formula & space group & method & remark & ΔE$_{mix}$ vs. Pca21 NiAsP and Pca21 NiBiP [meV atom⁻¹] \\
\hline
Ni$_{4}$BiAs$_{3}$P$_{4}$ & P1, #1 & r2SCAN meta-GGA & doubtful: it includes the strain energy of another functional's geometry & 40.05 \\